Simulation summary

At the r2SCAN+rVV10 level, the reaction O-H* + WCl6 → O-WCl5* + HCl (first ligand exchange) on SiO2(101) (α-cristobalite, 4.9 single silanols/nm²) (1.63 nm² supercell) shows an equilibrium length of the product's newly created W-O bond of 1.85 angstrom.